Computed values

Li7Mn5O12 (No. 10) by HSE → largest spin moment on one atom 2.267 μB
InAl5P3Sb3 (No. 156), neutral Sb vacancy (V_Sb) (site 1 of 3), calculated in a cell of 48 atoms by r²SCAN → largest spin moment on one atom 0.085 μB